Calculated properties

r²SCAN predicts that an O atom (of a hydroxyl; neighbours Ga at 1.98 Å (which has 4 O), Zn at 2.05 Å (4 O), In at 2.23 Å (6 O); H at 1.023 Å; 1.02 Å from the defect) at interstitial H (charge +1; as a hydroxyl; nearest metals Zn at 2.4 Å, Ga at 2.5 Å, In at 2.6 Å, In at 2.8 Å and In at 2.9 Å) in a-InGaZnO (In:Ga:Zn = 4:1:1) (remark: not checked against measurements; a learned potential made the glass; without the cell's charged background, about 0.2 eV higher per unit of positive charge; with the core hole its sign may differ) has an O 1s BE shift (initial state only) vs. mean O BE of the defect-free film of 1.55 eV and an initial-state O 1s core-level shift (CLS) from the same atom's binding energy in the pristine structure of 1.21 eV.

r2SCAN on HSE06 geometries gives Ru on Ga's site in wurtzite GaN [P63mc] (charge -1, spin 2, about Cs symmetry, nucleus: Ru with 4 N at 2.13 to 2.16 Å, part of the defect and with the most spin) (remark: not checked against measurements; the ground state is unsure) a ¹⁰¹Ru quadrupole coupling constant CQ of 212 MHz.

r2SCAN ΔSCF on r2SCAN+rVV10 geometries predicts that a Mn atom (in CHMnO2; bonded to O, and to 3 O of the surface) of the adsorbed product of the step O-Mn(EtCp)* + HCOOH → O-Mn(O2CH)* + EtCpH (earlier: Mn(EtCp)2 binds at O-H and loses EtCp as EtCpH) on α-cristobalite SiO2(101) with 4.9 single silanols per nm² (coverage 0.61 per nm²) (remark: not checked against measurements; the product may have lower forms; about the mean of a spin-split line; less sure for a transition metal in a compound) has an initial-state part of the Mn 2p3/2 shift (relative to Mn bonded to 8 C in gaseous Mn(MeCp)(CO)3) of -0.61 eV.

PBEsol + Kubo-Greenwood gives magnesium atoms randomly occupying aluminum lattice sites in cubic Al3Sc [Pm-3m, cubic] (mean over directions with stationary atoms, defect-to-lattice-site ratio 2.9:100, or 4% of the aluminum positions) (remark: the extrapolation to zero broadening is over 20% unsure) a residual resistivity ρ0 of 4.0 uOhm cm and a concentration-normalised residual resistivity of the defects of 1.4 μΩ cm per % of sites.

rev-vdW-DF2//r2SCAN+rVV10 predicts that the reaction GaCl3(CH3CN)* + 3 H* (on O) → Ga vacancy holding 3 H + GaCl3(CH3CN)(g) at a top Ga atom (originally bonded to 3 O) on Ga2O3(010) (β phase, bare surface) (periodic surface cell, 1.37 nm² in area) (remark: not checked against measurements; a state may be metastable; the surface is metastable, as it has a lower form) has a desorption energy of the etching product of 2.59 eV.

optB86b-vdW gives a bilayer of PtSSe (Se-Pt-S from the bottom) on H-MoTe2 in AbA CbA stacking (site letters run upward, cations lowercase and anions uppercase, layers constrained to equal in-plane lattice constants) (remark: not checked against measurements) a valence-band maximum (VBM) vs. vacuum above the slab of -5.983 eV and a CBM energy referenced to the top-surface vacuum level of -5.005 eV.

PBEsol on rescaled r2SCAN geometries gives one phosphorus atom captured by a single vacancy in cubic Ta [Im-3m, cubic] (P coordinated by 14 Ta, vacancy formation energy included, P referenced to gas-phase P2) (remark: not checked against measurements) a solution energy E_sol excluding zero-point energy of -1.65 eV and a zero-point-corrected dissolution energy (zero-point term from r²SCAN) of -1.65 eV.

r2SCAN molecular dynamics gives one impact of a neutral 25 eV Ne atom on bare (110) face of W (θi = 0° from the normal, aim point 0.1 Å off the topmost W, impact parameter b = 0.10 Å (top W) and 1.48 Å (W, 2.1 Å deep), T_slab = 0 K, depth = 0 at the topmost host atom, positive downward) (remark: one trajectory, not a mean) a projectile–nearest-atom separation at 0.8 fs of 3.77 Å, a projectile–nearest-atom separation at 5 fs of 3.12 Å, a projectile–nearest-atom separation at 9.3 fs of 2.47 Å, a projectile–nearest-atom separation at 13.5 fs of 1.83 Å, a projectile–nearest-atom separation at 19.1 fs of 1.30 Å and a projectile–nearest-atom separation at 21.7 fs of 1.50 Å.

r²SCAN predicts that an O atom (bonded to 1 In, 1 Ga and 2 Zn; 2.49 Å from the defect) at an O vacancy holding one H (charge -1; as H on metal; the missing O was bonded to 3 In; nearest metals In at 1.9 Å, In at 2.2 Å, In at 2.2 Å, Zn at 3.5 Å and Zn at 3.5 Å) in a-InGaZnO (In:Ga:Zn = 3:1:2) (remark: such values missed their lab check; a learned potential made the glass; it may ionize in a larger cell; metals trap two of the electrons, and in HSE06 such forms are almost never as stable as charge +1; includes a lasting rearrangement of the glass) has a C_Q(¹⁷O) of 4.31 MHz and a quadrupolar asymmetry of 0.80.

G0W0@ωB97X-D3(BJ)//ωB97X-D3(BJ) predicts that gaseous SiMe(OEt)2 (name: diethoxo(methyl)silicon) (remark: not checked against measurements) has a BE of occupied level 1 (levels counted from the highest, degeneracies grouped) of 7.6 eV, a BE of occupied level 2 (levels counted from the highest, degeneracies grouped) of 10.5 eV, a BE of occupied level 3 (levels counted from the highest, degeneracies grouped) of 11.1 eV, a BE of occupied level 4 (levels counted from the highest, degeneracies grouped) of 11.2 eV, a BE of occupied level 5 (levels counted from the highest, degeneracies grouped) of 11.4 eV and a BE of occupied level 6 (levels counted from the highest, degeneracies grouped) of 11.5 eV.

r2SCAN+rVV10 predicts that a free-standing (001) film of 6 cation layers cut from polar orthorhombic (Pca21) HfO2 (polar axis c, 1×2 cell, with 2 × (OH⁻ added on the positive face and H⁺ added on the negative face), doped with 2 Sm for Hf and 1 O vacancy per 52 Å² cell, dopants in the outermost cation layer at the polarization's negative face) (remark: not checked against measurements) has a mean bond-vector displacement upon doping in cation plane 1, counted from the positive polarization face of 0.00 Å, a mean bond-vector displacement upon doping in cation plane 2, counted from the positive polarization face of 0.01 Å, a mean bond-vector displacement upon doping in cation plane 3, counted from the positive polarization face of 0.02 Å, a mean bond-vector displacement upon doping in cation plane 4, counted from the positive polarization face of 0.07 Å, a mean bond-vector displacement upon doping in cation plane 5, counted from the positive polarization face of 0.34 Å and a mean bond-vector displacement upon doping in cation plane 6, counted from the positive polarization face of 0.54 Å.

HSE06 on r2SCAN+rVV10 geometries gives polar orthorhombic (Pca21) HfO2 with Ba on 6.25% of the cation sites and compensating vacancies on 3.12% of the O sites ((111) thin film, in-plane biaxial strain +2%, one Hf30Ba2O62 quasirandom supercell, homogeneous ferroelectric switching along the Pbcm path in which O²⁻ penetrates the cation planes) (remark: not checked against measurements) an energy barrier for polarization reversal of 167.9 meV per formula unit.

r²SCAN gives GaAs (F-43m) with Hf on 1.56% of the Ga sites (3.4×10²⁰ cm⁻³) (periodic array of neutral dopants, at the undoped r2SCAN lattice, no spin-orbit coupling) (remark: not checked against measurements; the sampled k-points may miss some valleys; dopant states pin the Fermi level, so the carrier count is an estimate) a Fermi level relative to the conduction band minimum of 0.315 eV.

r²SCAN predicts that missing O atom near the interface of a HfO2 film on Si(001) (6.5 Å into the amorphous HfO2 from interface 1, the upper (001) face of Si against HfO2, total charge 0, reaction: the O vacancy + H2 → 2 H on its cations) (remark: one path at one site in one model; the start was held apart, and is no minimum; the H2 is bound to the site; not checked against measurements) has a reaction energy (negative = exothermic) of -1.96 eV.

PBEsol on HSE06 geometries predicts that a Si vacancy (charge -1; spin moment 1 μB; 4.9 Å into the Si0.5Ge0.5 from the interface; nearest its centre are Si at 1.9 Å, Si at 1.9 Å and Ge at 2.0 Å) in a stack of Si0.5Ge0.5 grown pseudomorphically on Si(001) (remark: atoms' shifts narrowly missed their lab check; one small model of the interface) has a defect-induced Si 2p BE shift in the initial-state approximation (one atom, 4.4 Å from the defect center) of -0.17 eV.

harmonic transition-state theory on rev-vdW-DF2 predicts that HCOOH* → CHOH* + O*, Ir(111), 2.5 Me-amd nm⁻² precoverage (1.61 nm² cell, Me-amd: N,N'-dimethylacetamidinate) (remark: this method missed its lab check on clean surfaces' barriers) has a log10(k1/s⁻¹), forward step, T = 200 °C of 0.6, a log10(k1/s⁻¹), forward step, T = 300 °C of 2.4, a log10(k1/s⁻¹), forward step, T = 400 °C of 3.6 and a log10 of the reverse reaction rate per site in s⁻¹ at unit coverages and 300 °C of 7.7.

PBEsol on HSE06 geometries predicts that N on O's site next to Sc on Hf's site in monoclinic HfO2 [P21/c] (charge -1, spin 1/2, on the O site with 4 Hf at a mean 2.20 Å, about C1 symmetry, nucleus: Hf with 6 O at 2.03 to 2.29 Å and 1 N at 2.13 Å, 2.13 Å from the atom with the most spin) (remark: this charge is never the stable one) has a spin density integrated over the atom's Voronoi cell of -0.003 electrons.

HSE06-D3(BJ) on r2SCAN+rVV10 geometries predicts that a MoSSe homobilayer stacked AbA AbA, atomic sequence S-Mo-Se-Se-Mo-S from the bottom (out-of-plane pressure of 1 GPa, stacking labeled bottom to top, anions in uppercase) (remark: not checked against measurements; sensitive to the layer spacing, which this method didn't relax) has a relative stacking enthalpy (AbA BcB set to zero) of 156.54 meV per unit cell.

LAK on r2SCAN geometries gives an O atom (neighbours Ga at 1.90 Å (which has 3 O), Ga at 1.90 Å (4 O), In at 2.18 Å (5 O), In at 2.53 Å (6 O); 3.23 Å from the defect) at an O vacancy with one H 3.4 Å away (charge 0; as H on metal; the missing O was bonded to 1 Ga and 3 Zn; the metals nearest to the vacant site are Zn at 1.7 Å, Ga at 1.8 Å, Zn at 2.0 Å, In at 3.2 Å and Ga at 3.5 Å) in a-InGaZnO (In:Ga:Zn = 3:2:1) (remark: a learned potential made the glass; this form is never the stable one in HSE06) a local s spin magnetization inside the PAW sphere of 0.004 electrons and an α minus β p-electron population in the atom's PAW sphere of 0.063 electrons.

PBE0-D3(BJ) on r2SCAN+rVV10 geometries predicts that the reaction Sr-O + NH3 → Sr-NH2 + H-O of one molecule with one Sr-O bond in amorphous phase of SrTiO3 (for one 2.41 Å bond chosen for a low-energy transition state, attacked Sr bonded to 7 O, leaving O bonded to 2 Ti and 1 Sr at 106° and 159° to that bond) (remark: barely checked against measurements; a learned potential made the glass; other bonds change too; probably about 0.2 eV too low, to judge by coupled cluster on molecules; the search is unsure in glasses with a metal; includes the molecule's move from another atom, where it may react more easily; the attacked bond doesn't fully break) has an activation energy relative to the molecule's lowest-energy state next to the bond of 0.73 eV.

TASK on r2SCAN geometries gives GaAlAs2 (P-4m2) with Mg on 6.25% of the Ga sites (6.8×10²⁰ cm⁻³) (ordered alloy, periodic array of neutral dopants, at the undoped r2SCAN lattice, no spin-orbit coupling) (remark: not checked against measurements) a root-mean-square matrix element for hole scattering by dopants, multiplied by the cell volume, at wavevector transfer 0.55 Å⁻¹ and 0.21 eV from the band edge of 9 eV Å³.

r²SCAN gives interstitial oxygen in amorphous InGaZnO4 (at a site where it rests at charge 0 as a peroxide ion, with O bonded to Ga at 2.00 Å, Zn at 2.28 Å, and O bonded to Ga at 1.93 Å, Zn at 2.14 Å, In at 2.43 Å) (remark: a learned potential made the glass; not checked against measurements, and a related check on crystals missed; the RPA puts such levels lower in energy; one site in one model) a transition level (0/2-) below Ec of 0.89 eV.

PW6B95-D3(BJ)//ωB97X-D3(BJ) predicts that the gas-phase TiHBr3···BH3 adduct formed prior to ligand exchange to TiH2Br2 and BH2Br (multiplicity = 1) (remark: not checked against measurements) has a relative enthalpy at 298 K (vs. separated reactants) of -201.6 kJ mol⁻¹.

HSE06+D3(BJ)//r2SCAN+rVV10 gives a lone S adatom on an octahedrally coordinated (1T) HfS2 monolayer (remark: not checked against measurements) an adatom adsorption energy, E_ads = E(slab+atom) − E(slab) − E(atom) of -2.200 eV.

DD-r2SCAN predicts that Co on Ti's site in rutile TiO2 [P42/mnm] (net spin 2 μB at charge +1 and 1 μB at charge 0) (remark: one charge is never the lowest (negative U); the same atoms are lower as another defect; depends on the cell's size; such values missed their lab check) has an effective phonon energy at charge +1, +1/0 configuration coordinate of 25 meV, a Franck–Condon relaxation energy in charge state 0 after a vertical transition from charge state +1 of 1.14 eV, an electron–phonon coupling strength (Huang–Rhys factor) in charge state 0, from the geometry of charge state +1 of 39, an effective phonon energy at charge 0, +1/0 configuration coordinate of 24 meV and a full width at half maximum of the emission band at 0 K for electron capture at charge +1 of 0.46 eV.

PBEsol predicts that a 2-atom Fe cluster on bare Ge(100), with buckled dimers (p(2×2)) (lowest form found, including any reaction with the surface) (remark: the same calculation in r2SCAN+rVV10 missed its lab check; may include a change of the surface itself; an atom lies within the surface; includes the cost of raising sunken adatoms to the surface; it reacts with the surface, and a lower structure may well be missing) has an Eb/n relative to isolated adatoms (positive = attractive) of -0.60 eV.

RPBE//rev-vdW-DF2 gives the reaction Ru(PhEt)(chd)* → Ru(chd)* + PhEt* on Ru(10-15) precovered with 11.8 H per nm² (1.69 nm² cell, PhEt: ethylbenzene, chd: 1,3-cyclohexadiene) (remark: the barrier may be too high, as the path starts above the reactants' lowest state; any barrier to entering the layer is left out) a TS energy vs. gas-phase reactant of 0.02 eV.

LAK on r2SCAN geometries gives an O atom (bonded to 3 Ga; 3.07 Å from the defect) at an O vacancy (charge 0; the missing O was bonded to 3 Ga; nearest metals Ga at 1.5 Å, Ga at 1.6 Å, Ga at 2.2 Å, Ga at 3.1 Å and Zn at 3.5 Å) in amorphous oxide of Ga and Zn in the atomic ratio 5:1 (remark: such values missed their lab check; a learned potential made the glass) a C_Q(¹⁷O) of 4.45 MHz.

HSE06 predicts that V_As + S near the Al2O3/In0.5Ga0.5As(001) interface with cation termination (distance into In0.5Ga0.5As from interface 1: 2.0 Å (upper cation-terminated (001) face of In0.5Ga0.5As, Al2O3 overlayer)) (remark: one site in one model; includes a wider rearrangement of the stack; not checked against measurements) has a S binding energy at fixed charge state q = +1 (free-atom reference, positive = bound) of 5.08 eV, a S binding energy at fixed charge state q = 0 (free-atom reference, positive = bound) of 4.38 eV, a S binding energy at fixed charge state q = -1 (free-atom reference, positive = bound) of 3.74 eV, a binding energy relative to an isolated S atom (positive if bound) with the Fermi level at the valence band maximum of In0.5Ga0.5As of 5.08 eV, a sulfur binding energy referenced to the isolated atom (Fermi energy at the center of the In0.5Ga0.5As bandgap, positive if favorable) of 5.08 eV and a S binding energy Eb (free-atom reference, positive if bound, EF at the In0.5Ga0.5As CBM) of 5.08 eV.

HSE06 ΔSCF on HSE06+D3(BJ) geometries predicts that a Hf atom (bonded to 6 O at 2.01 to 2.18 Å; 2.2 Å from the defect's centre; 6.0 Å into the amorphous HfO2 from the interface) at an O vacancy (charge +2; 6.4 Å into the amorphous HfO2 from the interface) in a stack of monolayer WSe2 capped with amorphous HfO2 (remark: atoms' shifts narrowly missed their lab check; one small model of the interface; includes a wider rearrangement of the stack; an unsure alignment; atoms move off their sites; the defect has rebonded away from its first site; the frozen core made Hf's shifts 21% too large in test molecules) has a Hf 4f binding energy shift with respect to the same atom without the defect of 0.41 eV.

harmonic transition-state theory on rev-vdW-DF2 gives the reaction Ni(iPr-amd)2* → Ni(CH3CH(CH3)NC(CH2)NCH(CH3)CH3)(iPr-amd)* + H* on Ni/Si-terminated NiSi(111) precovered with 3.9 I per nm² (1.54 nm² cell, iPr-amd: N,N'-diisopropylacetamidinate) (remark: this method missed its lab check on clean surfaces' barriers; the barrier may be too high, as the path starts above the reactants' lowest state; may be too fast, as any rise to the separated fragments isn't counted) a log10(k1/s⁻¹), forward step, T = 200 °C of -4.6, a log10(k1/s⁻¹), forward step, T = 300 °C of -1.6, a log10(k1/s⁻¹), forward step, T = 400 °C of 0.5 and a log10 of the reactive sticking probability at 300 °C, assuming no blocking by the layer of -9.0.

ωB97M-V//r2SCAN+rVV10 gives the ligand transfer F* + SiCl2(CH3)2 → Cl* + SiFCl(CH3)2, which hands Cl to a top Zn atom (originally bonded to 5 F) on ZnF2(110) (1.65 nm² cell) (remark: r2SCAN+rVV10 missed its lab check on barriers; a more strongly bound state lies off this path) a highest overall barrier between any state and a later state, with the desorption step counted of 0.83 eV.